Simulation summary

HfZrNi2Pd2In2 (space group P-4m2, no. 115) by r2SCAN meta-GGA → colour CIELAB (L*) 71, colour CIELAB (a*) 5, colour CIELAB (b*) 1, colour CIELAB (C*) 5